rev-vdW-DF2 predicts that the reaction Ti(CH2)* → Ti* + CH2* on Si-terminated TiSi(210) (axes b < c < a) has a titanium-carbon distance in the activated complex (bond being broken) of 3.58 angstrom, a transition-state imaginary-mode wavenumber with immobile slab atoms, sign dropped of 115 cm^-1, a net Bader charge of the adsorbate at the transition state of -0.49 e and a zero-point vibrational energy correction to the forward reaction barrier of -0.03 eV.
optB88-vdW//rev-vdW-DF2 gives the reaction Hf(Cp)* → Hf* + (Cp)* on Hf/N-terminated HfN(100) (remark: the same calculation in rev-vdW-DF2 missed its lab check; the program warned about an electronic state; the saddle has no imaginary mode on a rigid slab; close to its periodic image, so may depend on the cell's size; a much lower path may exist) an E_a from the adsorbed reactant of 1.51 eV.
HISS gives an ordinary Si-Si bond close to the interface of SiO2 with Si0.5Ge0.5(001) coherently strained to Si (1.6 Å into the Si0.5Ge0.5 from interface 1, total charge 0, reaction: among the atoms of Si-Si + H2O, a step that breaks Si-Si and O-H and forms Si-O, Si-H and Si-O) (remark: one path at one site in one model; not checked against measurements) an IS energy referenced to the separated reactants, neutral site and gas-phase H2O of -0.13 eV and a relative energy of the final state (zero: separated neutral site and H2O gas molecule) of 0.20 eV.
transition-state theory on rev-vdW-DF2//r2SCAN+rVV10 predicts that the reaction TiCl4 → TiCl3* + Cl* on amorphous HfO2 with 6.7 OH per nm² (1.19 nm² cell, gas at 10 Pa) (remark: this method missed its lab check on sticking probabilities; a lower path may exist; a proton moves first, over the path's highest saddle; includes a surface proton's move; one patch of a glass that a learned potential made; other bonds change too; the adsorbed molecule has a nearly broken bond) has a log10 of the rate constant from the adsorbed state in s⁻¹ at 250 °C of 6.3.
LAK on r2SCAN geometries predicts that a Ga atom (bonded to 4 O; 3.09 Å from the defect) at an O vacancy (charge +2; the missing O was bonded to 1 In and 2 Zn; nearest metals Zn at 2.2 Å, In at 2.4 Å, Zn at 3.0 Å, Ga at 3.1 Å and Ga at 3.2 Å) in reduced-density amorphous InGaZnO4 (ρ = 5.24 g cm⁻³) (remark: such values missed their lab check; a learned potential made the glass) has a ⁷¹Ga quadrupole coupling constant (C_Q) of 16.4 MHz.
r2SCAN + Boltzmann transport with a constant relaxation time predicts that CaCu5-type SrCu5 (after r2SCAN structural relaxation) (remark: this method missed its lab check on Hall coefficients for a constant mean free path; a component's sign depends on the scattering that is assumed) has a weak-field ordinary Hall coefficient at 295 K with the magnetic field along the a axis of 0.232 ×10⁻¹⁰ m³/C, a low-field ordinary Hall coeff. (295 K, B ∥ c, n-type negative) of -2.94 ×10⁻¹⁰ m³/C and a direction-averaged initial slope dρ_H/dB of the ordinary Hall resistivity at 295 K (negative if electron-like) of -0.826 ×10⁻¹⁰ m³/C.
PBEsol + Landauer transport gives O interstitial at the asymmetric Σ17 (1 -5 5)/(-7 -1 1) grain boundary in bcc Mo (misorientation 61.9°) (ML-potential energy ranking 51 of 60 (1 = lowest energy), solute loading 0.71 atoms per nm²) (remark: the same calculation in r2SCAN missed its lab check on pure metals' clean boundaries) a change in specific resistance relative to the clean grain boundary of -0.006 fΩ m², a RA product of 0.893 fΩ m², a mean electron reflection probability for incidence from the (1 -5 5) grain of 51.4 %, a mean electron reflection probability for incidence from the (-7 -1 1) grain of 53.8 % and a Landauer conductance divided by cross-sectional area of 0.5892 ×10¹⁵ S/m².
r2SCAN predicts that ferroelectric orthorhombic (Pca2_1) Hf0.5Zr0.5O2 with 3.12% uncompensated oxygen vacancies (per O site) (stress-free, one Hf16Zr16O62 SQS, monodomain, 1 = long axis, 3 = polarization direction with fluorite as the nonpolar reference) (remark: not checked against measurements) has a 33 component of the piezoelectric strain tensor d of -3.1 pm/V, a 31 component of the piezoelectric strain tensor d of -2.6 pm/V, a 32 component of the piezoelectric strain tensor d of -2.1 pm/V, a 15 component of the piezoelectric strain tensor d of -2.8 pm/V, a 24 component of the piezoelectric strain tensor d of 7.4 pm/V and an effective thin-film piezoelectric constant d33,f, clamped in plane, along c of -4.62 pm/V.
HSE06 (partly with r2SCAN force constants) + T-matrix and Boltzmann transport gives Ge on Zn's site in wurtzite ZnO (space group P63mc) (charge +2, no free-carrier scattering, 1e20 defects/cm³) (remark: the same calculation in r2SCAN missed its lab check on dopants that give free carriers) a mean phonon-defect scattering rate τ⁻¹ at 1.5 THz from the mass perturbation V_M alone of 0.011 ns⁻¹, a mean phonon-defect scattering rate τ⁻¹ at 2 THz from the mass perturbation V_M alone of 0.042 ns⁻¹, a mean phonon-defect scattering rate τ⁻¹ at 3 THz from the mass perturbation V_M alone of 0.64 ns⁻¹ and a mean phonon-defect scattering rate τ⁻¹ at 4 THz from the mass perturbation V_M alone of 0.93 ns⁻¹.
HISS gives F on O's site in amorphous In-Zn oxide (In:Zn = 1:3) (at an O site originally bonded to Zn at 1.97 Å, Zn at 1.99 Å, Zn at 2.06 Å, In at 2.22 Å, Fermi level at the conduction band minimum, against ½F2 and ½O2) (remark: a learned potential made the glass; not checked against measurements; one site in one model) a defect formation energy, q = +1 of -0.72 eV and a defect formation energy, q = -1 of 2.51 eV.
r2SCAN predicts that an In atom (bonded to 5 O; to 6 O without the defect; 2.52 Å from the defect) at an O vacancy (charge +2; the missing O was bonded to 1 In, 2 Ga and 1 Zn; nearest metals Ga at 2.4 Å, Zn at 2.5 Å, In at 2.5 Å, Ga at 2.8 Å and Ga at 3.6 Å) in a-InGaZnO (In:Ga:Zn = 1:2:1) (remark: not checked against measurements; a learned potential made the glass; without the cell's charged background, about 0.2 eV higher per unit of positive charge; with the core hole its sign may differ) has an initial-state In 1s core-level binding energy shift relative to the In average in the defect-free film of 0.19 eV and a change in the atom's initial-state In 1s binding energy on introducing the defect of 0.37 eV.
harmonic transition-state theory on r2SCAN+rVV10//rev-vdW-DF2 predicts that SiHF(ads) → SiF(ads) + H(ads) on the Ir(111) surface (remark: the same calculation in rev-vdW-DF2 missed its lab check on barriers; the saddle is mainly another motion than the bond's breaking) has a log10 of the forward rate constant in s⁻¹ at 200 °C of 12.2, a log10 of the forward rate constant in s⁻¹ at 300 °C of 12.2, a log10 of the forward rate constant in s⁻¹ at 400 °C of 12.3 and a base-10 logarithm of the per-site reverse rate constant in s⁻¹ at 300 °C and unit coverages of 3.3.
transition-state theory on optB88-vdW//r2SCAN+rVV10 predicts that MoCl5 adsorbed on bare TiSi2(001) in the C54 phase (in-plane cell area 1.57 nm², pressure of the gas 10 Pa) (remark: not checked against measurements; the slab has a lower form) has a log10 of the equilibrium fractional coverage by the intact molecule at 250 °C, ignoring reactions of 0.0.
PBE0-D3(BJ)/SMD//B3LYP-D4 gives Si nitride Si-N scission by HF (Si(NH2)F2-NH2 cluster, aqueous phase) (extra explicit waters: 3, etchant: 1 M, mechanism: associative) (remark: this method missed its lab check; the change with temperature is unreliable; ωB97M-V's Si-N barriers are far below those from measured etch rates) a log10 of the per-bond transition state theory rate in s⁻¹ at 80 °C in 1 M etchant of 5.1.
r2SCAN ΔSCF on r2SCAN+rVV10 geometries gives a surface Ru atom (bonded to 6 Al and 4 Ru, and to Cl of the adsorbate; 0.1 Å above the adsorbate-free surface's top heavy atom) beside intact adsorbed SiH3Cl on bare RuAl (110) substrate (adsorbed at a surface density of 1.00 × 10¹⁴ per cm²) (remark: its lab check passed, but had no case like this; at best metastable, as a reacted form is lower) a Ru 3d5/2 binding energy shift relative to the substrate peak of 0.05 eV, a Ru 3d5/2 initial-state shift vs. the substrate line of 0.18 eV and a Ru 3d5/2 final-state shift vs. the substrate line of -0.13 eV.
r2SCAN on r2SCAN+rVV10 geometries predicts that am-Ta2O5 with a surface OH concentration of 4.7 per nm² (remark: one small patch, and a learned potential made the glass; the surface is metastable, as it has a lower form) has an electronic relative permittivity at the centre of a thin slab, normal to its plane of 4.7.
CCSD(T)//ωB97X-D3(BJ) gives gaseous Co(OMe) (name: methoxocobalt) (remark: not checked against measurements; a ground state's spin is unsure; not a one-electron transition, so may not be a spectrum's first strong band) a vertical ionisation energy (VIE) of 7.72 eV.
ωB97X-D3(BJ) predicts that gaseous RuBr(CO)3 (name: bromotricarbonylruthenium) has a r(Ru-Br) of 2.479 angstrom, a shortest centre–ligand Ru–C bond distance of 1.883 angstrom, a center-to-ligand d_max(Ru–C) of 1.972 angstrom, a θ_min(Br–Ru–C) of 87 deg, a largest Br–Ru–C bond angle of 180 deg and a smallest angle subtended at ruthenium by two bonded carbon atoms of 93 deg.
LAK on r2SCAN geometries predicts that an O atom (bonded to 3 In and 1 Ga; 2.70 Å from the defect) at an O vacancy (charge +2; the missing O was bonded to 3 In and 1 Zn; nearest metals In at 2.1 Å, Zn at 2.1 Å, In at 2.3 Å, In at 2.7 Å and In at 3.3 Å) in amorphous In-Ga-Zn oxide (In:Ga:Zn = 2:1:2) (remark: such values missed their lab check; a learned potential made the glass) has a ¹⁷O quadrupolar coupling constant C_Q of 2.54 MHz.
PBEsol ΔSCF on HSE06 geometries predicts that a Si atom (bonded to 4 C at 1.79 to 1.92 Å; 1.8 Å from the defect's centre; 1.4 Å into the 4H-SiC from the interface at the C face (000-1) of 4H-SiC) at a C dangling bond (backed by three Si) (charge -1; 0.8 Å into the 4H-SiC from the interface at the C face (000-1) of 4H-SiC) in a stack of SiO2/4H-SiC (polar faces) (remark: atoms' shifts narrowly missed their lab check; one small model of the interface; the frozen core made Si's shifts 12% too large in test molecules) has a Si 2p XPS chemical shift from the mean binding energy in the defect-free 4H-SiC interior of -0.93 eV, a silicon 2p chemical shift excluding final-state screening, referred to the average photoemission line inside the defect-free SiC (4H polytype) of -1.02 eV and a total minus initial-state Si 2p core-level shift, both referenced to the mean line inside defect-free 4H-SiC of 0.09 eV.
r2SCAN with HSE06 band edges gives a Be substitutional on Si (BeSi) in β-silicon nitride (space group No. 176) (remark: such peaks were too low in GaN) a luminescence band maximum for radiative capture of an electron by the defect with charge -1 of 3.22 eV.
r2SCAN+rVV10 + harmonic transition-state theory on rescaled r2SCAN geometries and vibrations gives C_i diffusion in CoAl (cobalt aluminide) (space group No. 221) (CH4 and H2 partial pressures of 1 bar each, dilute-solution approximation, compound formation neglected) (remark: not checked against measurements; run without spin, though r2SCAN would give the crystal moments) a base-10 logarithm of the permeability in atoms per meter per second at 100 °C of -44.2, a base-10 logarithm of the permeability in atoms per meter per second at 400 °C of -12.1 and a base-10 logarithm of the permeability in atoms per meter per second at 800 °C of 3.0.
r2SCAN+rVV10//rev-vdW-DF2 predicts that RuO4(ads) → RuO3(ads) + O(ads) on Ru(0001) at a Si precoverage of 11.8 nm⁻² (in-plane cell area 1.02 nm²) (remark: the same calculation in rev-vdW-DF2 missed its lab check on clean surfaces' barriers; the layer has a lower arrangement that the search missed; the barrier may be too high, as the path starts above the reactants' lowest state; the saddle has no imaginary mode on a rigid slab; the surface itself rearranges; the layer rearranges into a lower form than its reference; the clean surface's value is doubtful) has a TS energy shift, covered minus clean surface, gas-referenced of -4.42 eV.
B2GP-PLYP-D3(BJ)//ωB97X-D3(BJ) gives gas-phase OH⁺ formation via e⁻ + MnO(OH)2 → MnO(OH) + OH⁺ + 2e⁻ (remark: not checked against measurements; spin-contaminated) a reaction threshold energy from thermochemistry at 0 K of 15.58 eV.
LAK gives magnesium palladium phosphide (MgPd5P) (space group No. 123) (after r2SCAN structural relaxation) a G/A (ballistic) across (001) of 0.454 ×10¹⁵ S/m², a G/A (ballistic) across (100) of 0.347 ×10¹⁵ S/m², a G/A (ballistic) across (110) of 0.371 ×10¹⁵ S/m², a G/A (ballistic) across (101) of 0.413 ×10¹⁵ S/m² and a G/A (ballistic) across (111) of 0.410 ×10¹⁵ S/m².
LAK on r2SCAN geometries predicts that an O atom (bonded to 1 In and 2 Ga; 3.39 Å from the defect) at interstitial H (charge -1; as a hydroxyl; nearest metals Zn at 2.5 Å, Ga at 2.5 Å, In at 2.8 Å, Zn at 2.8 Å and In at 3.0 Å) in a-InGaZnO (In:Ga:Zn = 2:2:1) (remark: such values missed their lab check; a learned potential made the glass; metals trap two of the electrons, and in HSE06 such forms are almost never as stable as charge +1) has a ¹⁷O quadrupolar coupling constant C_Q of 6.03 MHz.
HSE06 predicts that antisite N on the Al sublattice (NAl) in AlN (aluminum nitride) (charge -2, spin 1, about Cs symmetry, nucleus: N with 1 N at 1.33 Å, part of the defect and with the most spin) has an isotropic ¹⁴N hfcc of 25.6 MHz, a dipolar hyperfine coupling T of ¹⁴N (A∥ = A_iso + 2T) of -19.5 MHz, a C_Q(¹⁴N) of 0.73 MHz, an electric field gradient asymmetry parameter of 0.75, a N↑ − N↓ in the atom's Voronoi cell of 1.363 electrons and a s-orbital spin population in the atom's PAW sphere of 0.035 electrons.
PBEsol predicts that a single Ru adatom at a close-packed step on vicinal Ta(110) has a relative energy of the lower-edge step site (terrace = 0) of -0.828 eV.
transition-state theory on r2SCAN+rVV10 predicts that the reaction Mo(CO)6 → Mo(CO)5* + CO at a full inhibitor layer of iodoethane (bound by EtI + H* → C2H5* + HI; 4.5 per nm²) on amorphous Al2O3 film surface with an areal OH density of 7.2/nm² (in-plane cell area 1.11 nm², pressure of the gas 10 Pa) (remark: not checked against measurements; no saddle was found; one patch of a glass that a learned potential made; the products lie above the transition state; the slab has a lower form; with estimated vibrations) has a decadic logarithm of the reaction probability per incident molecule at 250 °C of -18.9.
HSE06 gives Li and Al co-doped wurtzite ZnO (16.7% and 16.7% of cation sites, respectively) (unstressed, disorder represented by a single Zn32Li8Al8O48 quasirandom cell) (remark: not checked against measurements) an electromechanical coupling coefficient k_t² of 7.9 %.
B3LYP-D4/C-PCM gives the second transition state in the aqueous cleavage of the Si-N bond of Si(OH)2F-NHSiH3 (a cluster model of silicon nitride) by water (3 further explicit waters, in pure water, associative path; at this point: H transfer) a silicon–nitrogen separation along the bond to the leaving group of 1.730 angstrom and a modulus of the imaginary frequency ω_i of 263 cm^-1.
harmonic transition-state theory on rev-vdW-DF2 gives the reaction CNH* → NH* + C* on Al-terminated γ-TiAl(110) (remark: this method missed its lab check on barriers) a log10 of the forward rate constant in s⁻¹ at 200 °C of 6.3, a log10 of the forward rate constant in s⁻¹ at 300 °C of 7.5, a log10 of the forward rate constant in s⁻¹ at 400 °C of 8.3 and a base-10 logarithm of the per-site reverse rate constant in s⁻¹ at 300 °C and unit coverages of -1.6.